Calculated properties

With r²SCAN, we obtain for the (10-1) surface of BaLaTe4 (space group C2/m) a specific surface energy of 0.33 J/m². With r2SCAN+rVV10, we obtain for ScSe2S (space group Cmcm) a rigidity modulus of 32 GPa and a modulus of elasticity of 83 GPa. Calculations on PtW7Se16 (space group P1) with r2SCAN+rVV10 yield a mean atomic volume of 21.1 Å³ per atom. Calculations on BiMg4Ga7Sn4N16 (space group I-4) with HSE06 with spin-orbit coupling yield a HSE06 band gap including spin-orbit coupling of 0.47 eV, a VB-edge spin splitting Δ_v from HSE06 of 0.000 meV, a HSE06 linear spin-splitting constant α_VBM of 0.01 eV Å, a Rashba character of the spin texture around the valence band maximum in HSE06 of 0.00 %, a CB-edge spin splitting Δ_c from HSE06 of 0.000 meV and a HSE06 linear spin-splitting constant α_CBM of 0.00 eV Å. With RPBE, we obtain for the As2P2S7(100) surface (space group P21/c) an adsorption energy of atomic hydrogen at the GGA-RPBE level of 0.98 eV. With r²SCAN, we obtain for the ScAsS(110) surface (space group P4/nmm) a workfunction of 4.47 eV. With r2SCAN+rVV10, we obtain for Tl3Te2S4 (space group C2/c) a net magnetic moment μ of 0.00 Bohr magnetons per atom. Calculations on the Zr2NiAl3(02-21) surface (space group R-3m) with RPBE (remark: on (02−21), nearest to Zr) yield a dissociative adsorption barrier of gas-phase N2 (RPBE) of 0.00 eV. With r²SCAN, we obtain for a neutral O-site vacancy (VO) in Cu3Mo2O9 (space group P-1) a change in net magnetic moment per vacancy of 0.00 Bohr magnetons. With r²SCAN, we obtain for ErHf3N4 (space group Pm-3m) a bulk modulus B of 258 GPa. With the study of adsorption in BEEF-vdW (on RPBE's structures), we obtain for the zirconium monoboride(0001) surface (space group R-3m) a standard deviation of the hydrogen adsorption energy over the BEEF-vdW ensemble of 0.09 eV, a BEEF-vdW ensemble spread in ΔE_ads(OH) of 0.30 eV and a σ_BEEF-vdW(ΔE_ads(H) − ΔE_ads(OH)) of 0.23 eV. With HSEsol, we obtain for K8NaAg7Bi8Cl40 (space group C2) a net magnetic moment μ of 0.00 Bohr magnetons per atom. Calculations on Ca3Bi2O7 (space group Cmc21) with r²SCAN yield a net magnetic moment μ of 0.00 Bohr magnetons per atom. Calculations on PbTcO3 (space group Fd-3m) with r²SCAN yield a calculated density of 8.41 g/cm³, a decomposition energy ΔE_d (compound minus competing phases) of 34 meV atom⁻¹, a cohesive energy of 4.98 eV atom⁻¹ and a density of states at the Fermi energy of 0.20 per eV per atom. Calculations on Ga3SiCN3 (space group Pm) with HSE06 with spin-orbit coupling where it matters, at 300 K yield a HSE06 electron DOS mass of 0.27 m_0. Calculations on the LaYPd4(100) surface (space group F-43m) with the study of adsorption in HSE06 (starting from r2SCAN's structures) yield a HSE06 ΔE_ads(H) of -0.782 eV. Calculations on Fe3GaSi2 (space group P-3m1) with GGA-PBEsol yield a heat of formation of -0.45 eV atom⁻¹. With r²SCAN, we obtain for Zr2CoGe2 (space group C2/m) a mean atomic volume of 16.9 Å³ per atom. With r2SCAN+rVV10, we obtain for LaTeCl (space group Pnma) a net magnetic moment μ of 0.00 Bohr magnetons per atom. Calculations on La3As2Se (space group Immm) with r²SCAN yield a heat of formation of -2.03 eV atom⁻¹. Calculations on the MnPtZn2(110) surface (space group Fm-3m) (slab: large) with RPBE yield an adsorption energy of atomic oxygen at the GGA-RPBE level of -0.226 eV. With r²SCAN, we obtain for LiTa3O8 (space group P21/c) a heat of formation of -3.04 eV atom⁻¹. With r²SCAN, we obtain for the Y17InIr6O36(120) surface (space group P1) (remark: may be polar) a specific surface energy of 1.58 J/m². Calculations on Ag2ZnSiSe4 (space group I-4) with HSE yield a heat of formation of -0.51 eV atom⁻¹.